Simulation summary

Task: estimate the r²SCAN result for tetragonal TiPd12Bi3 (P4/mmm).
Answer: mean imaginary part of the interband dielectric function from 800 to 2500 nm 41

Q: What does r2SCAN+rVV10 give for monoclinic Y4Bi2PTe (P2/m)?
A: The avg. Bader vol. (Y) is 16.7 Å^3, the avg. Bader vol. (Bi) is 42.7 Å^3, the avg. Bader vol. (P) is 34.5 Å^3 and the avg. Bader vol. (Te) is 39.8 Å^3.

Q: What does r²SCAN give for LaSc2Ge4 (Immm) (remark: metallic, and in good metals electrons carry most of the heat)?
A: The ratio of bulk modulus to shear modulus is 1.97, the longitudinal speed of sound is 4.81 km/s, the transverse speed of sound is 2.65 km/s, the Debye sound velocity vD is 2.95 km/s, the ΘD is 315 K and the glass limit of κ_lat is 0.72 W/(m·K).

Task: estimate the r2SCAN+rVV10 shifted to the HSE06 gap result for orthorhombic FrHgPo (Immm).
Answer: na(589 nm) 3.20, b-axis refractive index at 589 nm 2.45 and refractive index along the c axis at 589 nm 2.84